Calculations on a Hf0.5Zr0.5O2/SiO2 bilayer on Si(001) (interface 1, the upper (001) face of Si against SiO2) with r²SCAN (remark: one small model of the interface; the same calculation in HSE06 missed its lab check) yield a hole barrier from Si into amorphous SiO2 (VBM of Si minus VBM of amorphous SiO2) of 3.37 eV and a ΔEC = EC(a-SiO2) − EC(Si) of 2.23 eV.

With PBE0-D3(BJ)//ωB97X-D3(BJ), we obtain for the gas-phase dissociative ionization e⁻ + Si(NEt2)(OMe)2 → Si(NEt2)(OMe) + OCH3⁺ (rearranged) + 2 e⁻ (remark: not checked against measurements) a thermochemical reaction threshold ΔE(0 K) of 10.07 eV.